Calculated properties

We ran ωB97M-V/SMD//B3LYP-D4 with no outer waters on the reaction [Ge(OH)4] + C6H6O2 ⇌ [Ge(C6H4O2)(OH)2(H2O)] + H2O in aqueous solution (ligand, in any protonation state: catecholate) (remark: not checked against measurements, and ωB97M-V/SMD's mean absolute error on binding constants is 8.1 log units) and found that its logarithmic equilibrium constant log K at 25 °C is -1.8 and its standard Gibbs free energy of reaction at 25 °C is 10.5 kJ mol⁻¹.
When the reaction C2H4(g) → C2H4* (addition to dangling bonds; one C atom bonds to each site) at two neighbouring top atoms (bare Si and bare Si) on otherwise H-covered 4H-SiC(0001) (0.98 nm² cell) is calculated with r2SCAN+rVV10, the shorter of the two new C-Si bond distances in the product is 1.91 Å and the larger of the two new carbon–silicon bond lengths in the product structure is 1.91 Å.
When a Ga atom (bonded to 4 O at 1.81 to 1.87 Å) (the higher in coupling of 2 such) in amorphous oxide with a metal composition of In:Ga:Zn = 1:3:2 (defect-free, quenched sample 4) is calculated with r2SCAN with semicore states (remark: such values missed their lab check; a learned potential made the glass), the ⁷¹Ga quadrupole coupling C_Q (eQV_zz/h) is 20.6 MHz.
When an O atom (bonded to 1 In, 1 Ga and 1 Zn; 3.12 Å from the defect) at an O vacancy holding one H (charge +1; as H on metal; the missing O was bonded to 2 In and 2 Zn; nearest metals Zn at 1.8 Å, Zn at 1.9 Å, In at 2.0 Å, In at 2.6 Å and In at 3.7 Å) in amorphous oxide with a metal composition of In:Ga:Zn = 4:2:3 is calculated with LAK on r2SCAN geometries (remark: such values missed their lab check; a learned potential made the glass), the C_Q (e²qQ/h) of ¹⁷O is 4.17 MHz.